First-principles data

GAM run on Cr₈Ni (#139) finished: electronic DOS in a window of about ±0.2 eV centered on the Fermi energy = 1.285 states/eV per atom
r²SCAN-L run on Nb₂GaC (#166) finished: electronic DOS in a window of about ±0.2 eV centered on the Fermi energy = 0.462 states/eV per atom, average Fermi velocity = 4.687 10⁵ m/s
DFT (PBEsol) run on PdPtZnTe6 (P312), on the lattice of PdPtNiTe6 finished: electronic DOS in a window of about ±0.2 eV centered on the Fermi energy = 0.460 states/eV per atom
r2SCAN meta-GGA run on Hg4SiGe3 (R3m) finished: electronic DOS in a window of about ±0.2 eV centered on the Fermi energy = 0.423 states/eV per atom
DFT (PBEsol) run on SrNi2P2 (I4/mmm), +2.4% biaxial strain in the (110) plane finished: electronic DOS in a window of about ±0.2 eV centered on the Fermi energy = 0.624 states/eV per atom, total energy per atom referenced to zero strain = 4.934 meV/atom, half-trace of the in-plane stress tensor (compression negative) = 2.106 GPa
r2SCAN meta-GGA run on Co₄PtNi₄ (#139), -1.2% uniaxial strain along [100] finished: electronic DOS in a window of about ±0.2 eV centered on the Fermi energy = 0.824 states/eV per atom, near-E_F spin polarization = -65.90 %, maximum spin magnetic moment on a single atom = 1.955 μ_B, total energy per atom referenced to zero strain = 1.510 meV/atom, tension-positive uniaxial stress = -3.606 GPa
DFT-LDA run on SnSbSe₂ (#11), -0.5% biaxial strain in the (001) plane finished: electronic DOS in a window of about ±0.2 eV centered on the Fermi energy = 0.190 states/eV per atom
HSE06 hybrid DFT run on WMo₂Ni (#166), on the lattice of NbMo2Ni finished: electronic DOS in a window of about ±0.2 eV centered on the Fermi energy = 0.673 states/eV per atom, average Fermi velocity = 5.335 10⁵ m/s